Simulation summary

Mg3Si2 (R-3c)
functional: DFT (r2SCAN)
total magnetic moment per atom: 0.00 μB per atom

(0 0 1) Ga1 Ge1 O2 Sc2 surface (P-4m2)
functional: DFT (PBEsol)
surface energy: 1.13 J/m^2

(3 1 0) Al1 Cl3 surface (I4₁32)
functional: DFT (r2SCAN)
surface energy: 0.09 J/m^2

B22 P3 S4 (P-3m1)
functional: r2SCAN with the gap of HSE06, with independent particles
highest principal refractive index n_max (λ → ∞): 2.55
E_0 (Wemple-DiDomenico model): 7.9 eV

(1 1 2) B16 Dy3 Ni4 Zr1 surface (I-4m2), no spin
functional: DFT (r2SCAN)
surface energy: 2.35 J/m^2

(1 1 0) Hf3 Ni2 Ti1 surface (Fd-3m), no spin
functional: DFT (r2SCAN)
surface energy: 2.14 J/m^2

Ba2 Nb1 O6 Sb1 (R3)
functional: hybrid DFT (HSE06)
computed band-gap energy: 3.27 eV

Ag2 Cd1 Sn1 Te4 (I-4), temperature: 300, mass of: Sn, mass: 28.1
functional: Boltzmann equation in r2SCAN, with Sn's mass set to 28.1
coherence fraction κ_C/(κ_P + κ_C) at room temperature from r2SCAN BTE calculations with one element's mass modified: 6.23 %
Γ_4ph/Γ_total of heat-carrying phonons at room temperature (r2SCAN, BTE, mass of one element changed): 30.8 %
mean free path Λ_50 at which the normalized cumulative κ_lat reaches 0.5 (r²SCAN BTE, one element's mass modified, T = 300 K): 102.6 nm
BTE-calculated LTC along the a axis at room temperature using r2SCAN with one element assigned a different mass: 1.29 W/m·K
r2SCAN lattice thermal conductivity κ_lat in the b direction at room temperature from the Boltzmann transport equation with one element's mass altered: 1.29 W/m·K
phonon thermal conductivity in the c direction at room temperature from the BTE with r2SCAN force constants and one element assigned a different mass: 1.29 W/m·K

BaTeF6 (Cm)
functional: DFT (r2SCAN)
density ρ: 5.03 g cm⁻³
signed distance to the hull of all other phases (positive above): 37 meV atom⁻¹
cohesive energy (E_coh): 4.18 eV per atom

Ca1 O4 S1 (Pmn2₁)
functional: r2SCAN+rVV10
G-modulus: 29 GPa
Young's modulus E: 77 GPa
experiment: Ca1 O4 S1 (anhydrite, Cmcm): shear modulus = 34 GPa, Young's modulus = 87 GPa

Al1 Au1 Po4 Zn2 (I-42m)
functional: r2SCAN+rVV10
total magnetic moment per atom: 0.00 μB per atom

CsTaO3 (P21/c)
functional: hybrid DFT (HSE06)
κ_ph at room temperature along the most thermally conductive direction, from the BTE at the HSE06 level: 1.35 W/m·K

Al2 O1 Y6 (Fm-3m), spin-orbit: if heavy
functional: anisotropic Eliashberg theory in r2SCAN
anisotropic Migdal–Eliashberg critical temperature T_c (r²SCAN, SOC-corrected where applicable): 2.0 K

MgNiSc3N4 (Cmcm)
functional: DFT (r2SCAN)
density ρ: 4.39 g cm⁻³
signed distance to the hull of all other phases (positive above): 72 meV atom⁻¹
cohesive energy (E_coh): 5.73 eV per atom
electronic DOS g(E_F): 0.18 per eV per atom

O8 Tc3 (Cmmm)
functional: DFT (r2SCAN)
formation enthalpy: -1.49 eV per atom

N1 Sb1 Se1 Sr4 (I4mm)
functional: hybrid DFT (HSE06)
computed band-gap energy: 1.61 eV